Computed values

TM gives a Pd6MnV2(001) slab (space group C2/m) (d_slab = 7.7 Å) a near-Fermi-level density of states (DOS, window half-width ≈ 0.2 eV) of 0.869 states/eV per atom, a spin polarization P close to the Fermi level of 14.85 % and a highest spin moment of any atom of 3.920 μB.

LDA gives an Al4NiPt2(10-10) slab (space group R-3m) (d_slab = 6.0 Å) a near-Fermi-level density of states (DOS, window half-width ≈ 0.2 eV) of 0.427 states/eV per atom.